Calculated properties

| Compound | Symmetry | Functional | Remark | θ_D^el [K] |
|---|---|---|---|---|
| Br₄In₂Se | I4/mmm | DFT (PBEsol) | - | 129.5 |
| Hg₃S₂Se | C2/c | DFT (PBEsol) | - | 134.5 |
| Y4P3Sb | Cmmm | HSE06 hybrid DFT | - | 387.8 |
| ordered Ba₀.₅Ca₀.₅PdAl₂ | Amm2 | HSE06 hybrid DFT | - | 313.0 |
| InLiSeSnTe₃ | P1 | PBE0-1/3 | - | 163.5 |
| Ba₂CrNbS₆ | Fm-3m | DFT (PBEsol) | not the ground state | 340.4 |
| CaIn₂OS₃ | Cm | HSE06 hybrid DFT | - | 323.9 |
| AuFK₂ | R-3m | HSE06 hybrid DFT | - | 150.8 |
| AuBiOSe | Cmme | DFT (PBEsol) | - | 206.3 |
| MoRuZr₂ | Fm-3m | DFT (PBEsol) | - | 352.1 |
| VTiGe4 | C2/m | DFT (PBEsol) | - | 476.6 |
| GaLaPt₂ | R-3m | DFT (PBEsol) | - | 212.1 |
| LaWN3 | P21/m | r2SCAN meta-GGA | - | 325.2 |
| InK₃O₆Tl₂ | C2/m | DFT (PBEsol) | - | 325.9 |
| NiPtSb2 | P-3m1 | HSE06 hybrid DFT | - | 258.5 |
| Br₆CdGeLi₂ | R3 | DFT (PBEsol) | - | 186.2 |